Simulation summary

When orthorhombic GaHf3N3Y2 [Cmcm] is calculated with r2SCAN, the calculated band gap is 0.0 eV.
We ran r2SCAN on cubic Mg3Pd20Si6 [F-43m] and found that its density is 8.86 g/cm³, its energy above competing phases is 84 meV/atom, its cohesive energy is 4.55 eV/atom and its states at Fermi level is 0.43 per eV per atom.
We ran r2SCAN on orthorhombic GaGd [Cmcm] and found that its net magnetic moment is 3.8 μB per atom.
We ran the study of adsorption in HSE06+D4 (starting from r²SCAN's structures) on the NiAs-type IrSb(10-10) surface and found that its adsorption energy of H by HSE06+D4 is -0.58 eV, its adsorption energy of CO by HSE06+D4 is -1.65 eV and its adsorption energy of H less that of CO by HSE06+D4 is 1.07 eV.